When the Al primary knock-on atom (PKA) in AlF₃ (α-AlF₃ structure, bonded to 6 F, 176-atom supercell at 0 K, recoil about 3° from [0001] and 52° from the nearest bond direction, passing 1.4 Å from the F atom 1.1 Å ahead) is calculated with r²SCAN molecular dynamics (remark: not checked against measurements; from the kinematics of one head-on collision with a free atom), the minimum xenon ion kinetic energy to reach the recoil threshold for any stable defect is 15.4 eV and the knock-on threshold E_th (incident electron energy, any stable defect) is 97.5 keV.
We ran r²SCAN molecular dynamics on the W primary knock-on atom (PKA) in WSe₂ (2H stacking, CN = 6 (Se), 150-atom cell, 0 K, cell parameters from r2SCAN+rVV10, launched about 3° from a bond line but away from the bonded atom, 42° off the nearest bond, 47° to c, miss distance 1.4 Å from the Se atom 3.9 Å in front) (remark: not checked against measurements; from the kinematics of one head-on collision with a free atom) and found that its minimum xenon ion kinetic energy to reach the recoil threshold for any stable defect is 24.4 eV and its knock-on threshold E_th (incident electron energy, any stable defect) is 1000 keV.